PBEsol run on Ta2O5 in Cmmm, started as P2/m finished: E_f = -2.88 eV atom⁻¹; vs lab value: Ta2O5 (phase not stated): formation enthalpy -2050 kJ/mol (293 K)
BEEF-vdW run on La3RuZn2 in P4/mmm finished: E_f = -0.29 eV atom⁻¹
PET-MAD-S 1.6 (machine-learned potential) run on Li3HF2 in P-3m1 finished: E_f = -2.28 eV atom⁻¹
HSE06+D3(BJ) run on ordered VSe1.5Te0.5 in P-6m2 finished: E_f = -0.72 eV atom⁻¹
PET-OMat-S (machine-learned potential) run on C3Ta2W2 in C2/m finished: E_f = -0.33 eV atom⁻¹
vdW-DF-cx run on PtAuAl2 in Fm-3m finished: E_f = -0.59 eV atom⁻¹
LDA run on Co3Hf in Pm-3m (remark: doubtful) finished: E_f = -0.31 eV atom⁻¹
r²SCAN+rVV10 run on Ti3VC2Ge2 in P3m1 finished: E_f = -0.85 eV atom⁻¹
HSE06 run on TaZrTi2N4 in Pmm2 (remark: doubtful: it includes the strain energy of another functional's geometry) finished: E_f = -1.58 eV atom⁻¹
PBEsol run on NbRh in P2/m finished: E_f = -0.41 eV atom⁻¹
PET-MAD-S 1.6 (machine-learned potential) run on AgAlF6Rb in C2 finished: E_f = -2.80 eV atom⁻¹
r2SCAN run on CsKCd2AsP in C2/m finished: E_f = -0.50 eV atom⁻¹
HSE06 run on LuMg5Pd3Zn3 in Imm2 finished: E_f = -0.50 eV atom⁻¹
LDA run on MnCo2Sn3 in Cmmm (remark: doubtful: it includes the strain energy of another functional's geometry) finished: E_f = -0.07 eV atom⁻¹
PBEsol run on InOSc in R-3m finished: E_f = -2.10 eV atom⁻¹
rev-vdW-DF2 run on POCl in P4/nmm finished: E_f = -0.73 eV atom⁻¹